Computed values

compound & symmetry & case & functional & remark & E_surf [J m-2] \\
\hline
orthorhombic GeTiO4 & Cmmm & (100)-oriented surface, 13.0 Å thick layer & PBEsol+U & doubtful: it includes the strain energy of another functional's geometry & 0.74 \\
hexagonal Si3As3N & P6_3/m & (0001)-oriented surface, 5.7 Å thick layer & PBEsol & - & 0.38 \\
tetragonal PtPb4 & P4/nbm & (101)-oriented surface, 6.7 Å thick layer & r2SCAN+SOC & doubtful: it includes the strain energy of another functional's geometry & 0.36 \\
orthorhombic Ga3PAs2 & Imm2 & (100)-oriented surface, 4.0 Å thick layer & r2SCAN+D3(BJ)-ATM & doubtful: it includes the strain energy of another functional's geometry & 0.70 \\